Q: What does HSE06 give for a sulfur substitutional on oxygen (5-fold site) in Ba4Ir2O9 in P-3m1, trigonal (sublattice concentration 1/18)?
A: The N(E) within ~0.4 eV of EF is 0.115 states/eV per atom, the spin polarisation near the Fermi level is -98.41 %, the M_tot per cell is 8 μB and the largest atomic spin magnetic moment is 1.123 μB.

Task: estimate the HSE06+D3(BJ) result for a tin substitutional on sulfur in 1T-VS2 in P-3m1, trigonal (sublattice concentration 1/18).
Answer: N(E) within ~0.4 eV of EF 0.094 states/eV per atom, spin polarisation near the Fermi level 94.94 %, M_tot per cell 13 μB and largest atomic spin magnetic moment 1.583 μB

Q: What does HSE06 give for Ga substituting for Si (site 5 of 5) in HfCo2NiSi5 in P3m1 (1 in 20)?
A: The N(E) within ~0.4 eV of EF is 0.292 states/eV per atom.

Q: What does HSE06 give for a neutral zirconium antisite on the antimony site (9-fold site) in Zr2GaSb3 in P-4m2, tetragonal (24-atom host supercell)?
A: The N(E) within ~0.4 eV of EF is 0.390 states/eV per atom.

Q: What does HLE17 give for a neutral vacancy on the silicon sublattice (next to 1 Hf, 4 Mo and 5 Si) in HfWMo2Si8 in Cmmm, orthorhombic (24-atom host supercell)?
A: The N(E) within ~0.4 eV of EF is 0.448 states/eV per atom.

Q: What does OFR2 give for Co3Pd2 in P3m1?
A: The N(E) within ~0.4 eV of EF is 0.950 states/eV per atom, the spin polarisation near the Fermi level is -63.61 % and the largest atomic spin magnetic moment is 1.998 μB.

Task: estimate the PBEsol result for Ni substituting for Si (site 2 of 3) in Mg9Si5 in P63/m (1 in 10).
Answer: N(E) within ~0.4 eV of EF 0.255 states/eV per atom

Q: What does LDA give for Y3Sc3RhPbSi in P-6 (remark: doubtful: the average over energy may be far from the value at the Fermi level itself, and can even change the other way)?
A: The N(E) within ~0.4 eV of EF is 1.153 states/eV per atom.

Q: What does PBEsol give for O substituting for N (next to 6 Ta) in Ta2VN3 in P-6m2 (1 in 12)?
A: The N(E) within ~0.4 eV of EF is 0.161 states/eV per atom.

Q: What does PBEsol give for Hf6MnP2 in P-62m?
A: The N(E) within ~0.4 eV of EF is 0.807 states/eV per atom, the spin polarisation near the Fermi level is 0.53 % and the largest atomic spin magnetic moment is 0.736 μB.

Task: estimate the optB88-vdW result for a neutral lanthanum antisite on the magnesium site in MgLaPt4Al2 in R-3m, rhombohedral (32-atom host supercell).
Answer: N(E) within ~0.4 eV of EF 0.413 states/eV per atom

Task: estimate the r2SCAN result for Co3Cu3S8 in R-3m.
Answer: N(E) within ~0.4 eV of EF 0.514 states/eV per atom

Q: What does PBEsol give for Pt substituting for Co (14-fold site) in Ru2RhCo2Al5 in P1 (1 in 6)?
A: The N(E) within ~0.4 eV of EF is 0.440 states/eV per atom.

Q: What does PBEsol give for Mn2Pt3Ni5 in P4/mmm?
A: The N(E) within ~0.4 eV of EF is 1.339 states/eV per atom, the spin polarisation near the Fermi level is -8.05 %, the Voigt–Reuss–Hill shear modulus is 73.85 GPa, the Young's modulus (Voigt–Reuss–Hill average) is 197.8 GPa, the second-order elastic constant C11 is 345.3 GPa and the second-order elastic constant C12 is 114.7 GPa.

Task: estimate the HISS result for a neutral germanium antisite on the scandium site in Sc2HfPd3Ge3 in Amm2, orthorhombic (36-atom host supercell).
Answer: N(E) within ~0.4 eV of EF 0.344 states/eV per atom

Q: What does LDA give for a neutral platinum antisite on the plutonium site in PuPt2 in Fd-3m, cubic (24-atom host supercell)?
A: The N(E) within ~0.4 eV of EF is 2.181 states/eV per atom, the spin polarisation near the Fermi level is 77.14 %, the M_tot per cell is 34.85 μB and the largest atomic spin magnetic moment is 4.881 μB.